First-principles data

* Cs2CaI3Cl in Immm, no. 71: PET-MAD-S 1.6 (machine-learned potential) (remark: doubtful: the cell and its end members may not have kept one structure) mixing energy relative to Cs2CaI4 and Cs2CaCl4 in the I4/mmm structure -19.11 meV/atom